Calculated properties

Crystal  Case  Method  Remark  Result
an O vacancy near the interface of amorphous Al2O3 on amorphous In3GaZn2O8  5.2 Å into the amorphous Al2O3 from interface 1, at a site bonded to 4 Al  HSE06  one site in one model; one charge is only metastable; this method missed its lab check  thermodynamic transition level ε(+1/0) relative to the valence band maximum of amorphous In$_{3}$GaZn$_{2}$O$_{8}$ 3.16 eV; E$_{c}$ − E(+1/0), amorphous In$_{3}$GaZn$_{2}$O$_{8}$ -0.90 eV; thermodynamic transition level ε(+1/0) relative to the valence band maximum of amorphous Al$_{2}$O$_{3}$ 3.25 eV; E$_{c}$ − E(+1/0), amorphous Al$_{2}$O$_{3}$ 2.19 eV
interstitial-type H defect near the boundary of non-crystalline HfO$_{2}$ on non-crystalline In$_{3}$GaZn$_{2}$O$_{8}$  0.1 Å into the amorphous HfO2 from interface 2, bonded to 1 O at charge +1, bonded to 1 Hf + 1 In at charge -1  HISS  one site in one model; one charge is only metastable; the same calculation in HSE06 missed its lab check  thermodynamic transition level ε(+1/0) relative to the valence band maximum of amorphous In$_{3}$GaZn$_{2}$O$_{8}$ 5.97 eV